DFT results

r2SCAN gives the Ni_Si substitution at the CSL Σ5 (210)[001] symmetric tilt boundary in CaF2-structured NiSi<sub>2</sub> (substituting for Si on the boundary plane, one antisite atom per 1.30 nm²) (remark: not checked against measurements) a bulk-to-segregation-site energy difference for the solute, substitutional in bulk NiSi<sub>2</sub> as reference (negative = exothermic segregation) of 0.08 eV.
r2SCAN predicts that S substituting for Si at the metastable form of the coincidence interface of Si-terminated NiSi2(111) with N-terminated TiN(111) (substituting on the most open Si site, one solute atom per 0.88 nm², matched at 7:12 surface cells, rotated by 10.9°, TiN strained by -2.8% and -2.8%) (remark: not checked against measurements; an idealized interface, with no sites tried inside the TiN; the clean interface may be only metastable; the solute relaxes over 1 Å off that site) has a bulk-to-segregation-site energy difference for the solute, substitutional in bulk NiSi<sub>2</sub> as reference (negative = exothermic segregation) of -0.55 eV.